Simulation summary

According to HSE06 hybrid DFT, the (100) face of InGa₅N₆ [C2] (film 4.9 angstroms in thickness) has a theoretical electronic band gap of 2.2 eV.
According to HSE06 hybrid DFT, the (010) face of RbKS [Pnma] (film 9.9 angstroms in thickness) has a theoretical electronic band gap of 2.5 eV.